Calculated properties

Compound; Case; Theory; Remark; Result
amorphous oxide with a metal composition of In:Ga:Zn = 1:1:2; "Ga atom (bonded to 4 O; to 5 O without the defect; 3.23 Å from the defect) at interstitial H (charge +1; as a hydroxyl; nearest metals Ga at 2.5 Å, Zn at 2.6 Å, Ga at 2.7 Å, In at 2.7 Å and In at 2.8 Å)"; DFT (r2SCAN); "such values missed their lab check; a learned potential made the glass; includes a lasting rearrangement of the glass"; "⁷¹Ga quadrupolar coupling constant C_Q -21.0 MHz; η (EFG) 0.60"
gas-phase dissociative electron attachment e⁻ + LaCl2(OEt) → LaCl2⁻ + OEt; -; PBE0-D3(BJ)//ωB97X-D3(BJ); "not checked against measurements; a structure keeps a stray imaginary mode"; thermochemical threshold at 0 K 3.64 eV
monoclinic hafnium oxide; La–Cu defect pair (La_Hf–Cu_i), spin state with total moment 0 μB for defect charge +2 and 1 μB for defect charge +1, metastable form of the defect at charge +1; DD-r2SCAN + one-dimensional multiphonon theory with HSE06 coupling; "the host also self-traps holes; such values missed their lab check badly, and real capture can be far faster"; direct multiphonon-emission cross section for valence-band hole capture at 300 K, q = +1 1.7e-17 cm²
zinc-blende SiGe; B–Sb defect pair (B_Si–Sb_Si), an ordered alloy, charge 0, Cs symmetry, local vibrational mode: the highest of 3; HSE06 at r2SCAN's lattice; -; harmonic mode frequency ω (64-site supercell, Brillouin zone sampled at one point) 577 1/cm